Within DFT (r2SCAN), MnCr$_5$ [Cmmm] (remark: doubtful) is found to have a magnetization M of 0.1 μB per atom.

Within DFT (r2SCAN), Ni$_5$Ta [P4/mmm] is found to have a magnetization M of 0.2 μB per atom.

BiFe$_2$CaO$_6$ [R3] (ferromagnetic (0001) sheets with alternating magnetization) was studied in DFT (PBEsol), where its magnetization M equals 0.1 μB per atom.

Within DFT (PBEsol), GaCo$_4$ [I4/m] is found to have a magnetization M of 1.0 μB per atom.

Within MS1, Zn$_3$Pd$_2$Ce [P6/mmm] is found to have a magnetization M of 0.2 μB per atom.

Within DFT (PBEsol), CuFeSi [Cmcm] (external pressure of 4 GPa) is found to have a magnetization M of 0.0 μB per atom.

CdGaFe$_6$ [P4/mmm] (lattice parameters set to Fe$_6$GaIn values) was studied in DFT (PBEsol), where its magnetization M equals 1.8 μB per atom.

Within DFT (r2SCAN), Ni3In [Pm-3m] (+1.8% shear strain between [110] and [001]) is found to have a magnetization M of 0.2 μB per atom.

Within DFT (r2SCAN), Co$_3$Zr [Pm-3m] is found to have a magnetization M of 0.7 μB per atom.

Within SCAN, PbTi2ZrO6 [Fm-3m] (at 8 GPa) (remark: doubtful: the run may have ended in a false, metastable or unconverged electronic or spin state) is found to have a magnetization M of 0.0 μB per atom.

H$_4$FeO$_2$Br$_2$ [C2/m] (parallel spin alignment) was studied in DFT (LDA), where its magnetization M equals 0.4 μB per atom.

V$_2$MgO$_4$ [R3m] was studied in SCAN+rVV10 (remark: not the ground state), where its magnetization M equals 0.6 μB per atom.